When a shorted capacitor of polar (Pca21) Hf0.5Zr0.5O2 (001) between O-ended IrO2(100) electrodes (8 cation planes thick, ordered alloy, rutile IrO2 strained to fit the film, abrupt single-domain model, polarization counted from cubic fluorite, with 1/2 O removed for each outermost cation at its top interface, polarized away from the top interface, at the interface that the polarization points away from) is calculated with r2SCAN+rVV10 (remark: not checked against measurements; the film reconstructed here), the number of contacts per unit area between film O and electrode Ir atoms is 5.0 per nm², the smallest interatomic separation between film-side O and electrode-side Ir is 1.97 Å, the ⟨d⟩ of O(film)–Ir(electrode) contacts is 2.02 Å, the number of contacts per unit area between film Zr and electrode O atoms is 6.3 per nm², the smallest interatomic separation between film-side Zr and electrode-side O is 2.05 Å and the ⟨d⟩ of Zr(film)–O(electrode) contacts is 2.31 Å.